At the r2SCAN level, interstitial He at the coherent twin boundary on (112) in Nb in Im-3m (after sliding sideways from the ideal structure) shows a Bader charge of He (on the lowest site in the fault) of -0.20 e, a distance from He to its nearest atom (on the lowest site in the fault) of 1.946 Å, a Bader charge of He (far from the fault) of -0.20 e, a distance from He to its nearest atom (far from the fault) of 1.966 Å and a relaxation volume (far from the fault) of 6.4 Å³. According to r²SCAN (VASP), interstitial He at the stacking fault (4,1) on (0001) in SiC in P63mc (4H polytype, Zhdanov numbers counted towards the Si face, charge 0) has a Bader charge of He (on the lowest site in or beside the fault) of -0.1 e, a shortest He-Si distance (on the lowest site in or beside the fault) of 2.010 Å, a Bader charge of He (far from the fault) of -0.1 e, a shortest He-Si distance (far from the fault) of 2.010 Å and a relaxation volume (far from the fault) of 3.4 Å³.